Simulation summary

clean Si(001)-2×1 with −3.0% in-plane biaxial strain, neutral Sn atom on Si's site, 2.22 nm² supercell
functional: r²SCAN+rVV10
mean length of the Sn atom's bonds to the host (in the sixth atomic layer): 2.50 Å
mean length of the Sn atom's bonds to the host (in the ninth atomic layer): 2.50 Å